Calculated properties

monoclinic Rb4SiCN4 (space group C2/m) / DFT (r2SCAN) (remark: doubtful) / hole effective mass (harmonic mean over directions): 3.524 m0
rhombohedral LiZnSeCl (space group R3m) / TASK (remark: doubtful) / hole effective mass (harmonic mean over directions): 0.411 m0
monoclinic Al4NP3 (space group Cm) / SOGGA / hole effective mass (harmonic mean over directions): 0.362 m0 / polycrystalline shear modulus in the Voigt-Reuss-Hill approximation: 50.16 GPa / Hill Young's modulus E_H: 129.3 GPa / frequency of the highest optical mode at Γ in the computed cell: 637.1 cm⁻¹ / isotropic Poisson ratio (VRH): 0.289 / H_V (empirical estimate): 7.573 GPa
monoclinic ScSbSe3 (space group P21/m) / hybrid DFT (HSE06) / hole effective mass (harmonic mean over directions): 0.381 m0
monoclinic BaCa4O5 (space group C2/m) / DFT (r2SCAN) / hole effective mass (harmonic mean over directions): 1.071 m0 / frequency of the highest optical mode at Γ in the computed cell: 480.9 cm⁻¹
orthorhombic FrNa4Br5 (space group Immm) / DFT (r2SCAN) / hole effective mass (harmonic mean over directions): 0.880 m0
monoclinic Sn3Te2I2 (space group C2/m) / rVV10 / hole effective mass (harmonic mean over directions): 0.120 m0 / polycrystalline shear modulus in the Voigt-Reuss-Hill approximation: 10.79 GPa / Hill Young's modulus E_H: 27.83 GPa / isotropic Poisson ratio (VRH): 0.290
trigonal NaSrTlCl6 (space group P312) / DFT (LDA) (remark: doubtful) / hole effective mass (harmonic mean over directions): 1.725 m0
monoclinic Ca2PbI6 (space group C2/m) / MS1 / hole effective mass (harmonic mean over directions): 1.051 m0
FrNa2TaO4 (space group I-42m) / DFT (PBEsol) (remark: doubtful) / hole effective mass (harmonic mean over directions): 1.720 m0
KLiPdO2 (space group C2/m) / DFT (r2SCAN) (remark: doubtful) / hole effective mass (harmonic mean over directions): 2.364 m0
monoclinic Fr2Ag3I2Br3 (space group C2/m) / optB86b-vdW (remark: doubtful) / hole effective mass (harmonic mean over directions): 1.833 m0
orthorhombic Y2WN4 (space group Fddd) / r2SCAN+D3(BJ) / hole effective mass (harmonic mean over directions): 1.428 m0
Cs3CuF6 (space group P-1) / LDA+U (remark: doubtful) / hole effective mass (harmonic mean over directions): 1.856 m0
PbAs2Te4 (space group R-3m) / r2SCAN+rVV10 / hole effective mass (harmonic mean over directions): 0.193 m0
monoclinic SrCaPb2TeSe3 (space group Pm) / mBJ / hole effective mass (harmonic mean over directions): 0.376 m0